Hf_Si-Hf_Si in beta-silicon nitride (ground-state configuration in each charge state) was studied in DD-r2SCAN (remark: not checked against measurements), where its relaxation volume for q = -1, EF at the VBM equals 25.1 Å³ and its relaxation volume in charge state -1 with the Fermi level at the conduction band minimum equals 22.8 Å³.
Within hybrid DFT (HSE06), O_C-V_C in diamond (carbon) (ground-state configuration in each charge state) (remark: the spin is unsure) is found to have a relaxation volume for q = -1, EF at the VBM of 2.3 Å³, a relaxation volume in charge state -1 with the Fermi level at the conduction band minimum of 1.4 Å³, a lower bound over defect orientations of the formation energy change per unit tensile biaxial strain in the (001) plane, charge -1, Fermi level at VBM of -163 meV/%, a maximum dE_f/dε over defect orientations for biaxial tensile strain in the (001) plane, q = -1, EF at the VBM of -24 meV/%, a minimum ∂E_form/∂ε over orientations, uniaxial tension along [110] with lateral relaxation, charge state -1, Fermi level at Ev of -129 meV/% and a maximum strain derivative of the defect formation energy over orientations, uniaxial tension along [110], charge state -1, Fermi level at the VBM of 73 meV/%.
Li_Zn-Si_Zn in zinc oxide (ZnO) (ground-state configuration in each charge state) was studied in DFT (r2SCAN) (remark: not checked against measurements), where its relaxation volume for q = +1, EF at the VBM equals -4.3 Å³, its relaxation volume in charge state +1 with the Fermi level at the conduction band minimum equals -2.7 Å³, its linear strain dependence of the formation energy under in-plane biaxial tension on (001), defect charge +1, Fermi level pinned at the valence band edge equals 24 meV/%, its minimum ∂E_form/∂ε over orientations, uniaxial tension along [100] with lateral relaxation, charge state +1, Fermi level at Ev equals 4 meV/% and its maximum strain derivative of the defect formation energy over orientations, uniaxial tension along [100], charge state +1, Fermi level at the VBM equals 10 meV/%.
Within DD-r2SCAN, Zr_Si-Cu_i in alpha-quartz silica (ground-state configuration in each charge state) (remark: not checked against measurements) is found to have a relaxation volume for q = +1, EF at the VBM of 29.0 Å³, a relaxation volume in charge state +1 with the Fermi level at the conduction band minimum of 49.6 Å³, a linear strain dependence of the formation energy under in-plane biaxial tension on (001), defect charge +1, Fermi level pinned at the valence band edge of -134 meV/%, a minimum ∂E_form/∂ε over orientations, uniaxial tension along [100] with lateral relaxation, charge state +1, Fermi level at Ev of -93 meV/% and a maximum strain derivative of the defect formation energy over orientations, uniaxial tension along [100], charge state +1, Fermi level at the VBM of 13 meV/%.
Within hybrid DFT (HSE06), Be_B-H_i in zincblende boron arsenide (ground-state configuration in each charge state) (remark: not checked against measurements) is found to have a relaxation volume of the defect with charge 0 of 9.4 Å³, a minimum dE_f/dε over defect orientations for biaxial tensile strain in the (001) plane, charge state 0 of -135 meV/%, an upper bound over defect orientations of the formation energy change per unit tensile biaxial strain in the (001) plane, defect charge 0 of -122 meV/%, a strain derivative of the defect formation energy for uniaxial stress along [110] (tensile strain positive), charge state 0, minimum over defect orientations of -72 meV/% and a strain derivative of the defect formation energy for uniaxial stress along [110] (tensile strain positive), charge state 0, maximum over defect orientations of -47 meV/%.
Within hybrid DFT (HSE06), Hf_La-Zr_La in hexagonal lanthanum oxide (ground-state configuration in each charge state) (remark: not checked against measurements) is found to have a relaxation volume of the defect with charge 0 of -3.8 Å³, a dE_f/dε for biaxial strain in the (001) plane, tension positive, q = 0 of 182 meV/%, a strain derivative of the defect formation energy for uniaxial stress along [100] (tensile strain positive), charge state 0, minimum over defect orientations of -53 meV/% and a strain derivative of the defect formation energy for uniaxial stress along [100] (tensile strain positive), charge state 0, maximum over defect orientations of 76 meV/%.
The V_N–F complex in tetragonal Nb4N3 [I4/mmm] (lowest-energy N site, F coordinated to 6 Nb) was studied in DFT (r2SCAN) (remark: rough, from a coarse k-mesh), where its V_rel equals 5.0 Å³.
Within DFT (r2SCAN), a He_i center in cubic cobalt monosilicide (CoSi) [P213] (additional low-energy He_i geometry, neighbours Co ×1 and Si ×3, nearest pristine-lattice Co site at 1.51 Å) (remark: rough, from a coarse k-mesh) is found to have a V_rel of 8.7 Å³.
Within DD-r2SCAN, Sc_Ga-V_N in gallium nitride (GaN) (ground-state configuration in each charge state) (remark: not checked against measurements) is found to have a relaxation volume for q = +1, EF at the VBM of 3.0 Å³, a relaxation volume in charge state +1 with the Fermi level at the conduction band minimum of 9.0 Å³, a linear strain dependence of the formation energy under in-plane biaxial tension on (001), defect charge +1, Fermi level pinned at the valence band edge of -130 meV/%, a minimum ∂E_form/∂ε over orientations, uniaxial tension along [100] with lateral relaxation, charge state +1, Fermi level at Ev of -56 meV/% and a maximum strain derivative of the defect formation energy over orientations, uniaxial tension along [100], charge state +1, Fermi level at the VBM of -19 meV/%.
P_Si-V_Si in 4H-silicon carbide (ground-state configuration in each charge state) was studied in hybrid DFT (HSE06) (remark: not checked against measurements), where its relaxation volume for q = -2, EF at the VBM equals 1.6 Å³, its relaxation volume in charge state -2 with the Fermi level at the conduction band minimum equals 0.8 Å³, its linear strain dependence of the formation energy under in-plane biaxial tension on (001), defect charge -2, Fermi level pinned at the valence band edge equals 36 meV/%, its minimum ∂E_form/∂ε over orientations, uniaxial tension along [100] with lateral relaxation, charge state -2, Fermi level at Ev equals -9 meV/% and its maximum strain derivative of the defect formation energy over orientations, uniaxial tension along [100], charge state -2, Fermi level at the VBM equals 29 meV/%.
Within hybrid DFT (HSE06), a Ga_i center in aluminum arsenide (AlAs) (at the energy minimum of the migration path) (remark: not checked against measurements) is found to have a relaxation volume for q = +1, EF at the VBM of 15.6 Å³ and a relaxation volume in charge state +1 with the Fermi level at the conduction band minimum of 12.1 Å³.
Within DD-r2SCAN, C on Ge's site next to a vacancy of Ge in diamond-cubic Ge [Fd-3m] (in its lowest form at each charge) (remark: the spin is unsure) is found to have a relaxation volume of the defect with charge 0 of -30.8 Å³, a minimum dE_f/dε over defect orientations for biaxial tensile strain in the (001) plane, charge state 0 of 159 meV/%, an upper bound over defect orientations of the formation energy change per unit tensile biaxial strain in the (001) plane, defect charge 0 of 235 meV/%, a strain derivative of the defect formation energy for uniaxial stress along [110] (tensile strain positive), charge state 0, minimum over defect orientations of 17 meV/% and a strain derivative of the defect formation energy for uniaxial stress along [110] (tensile strain positive), charge state 0, maximum over defect orientations of 213 meV/%.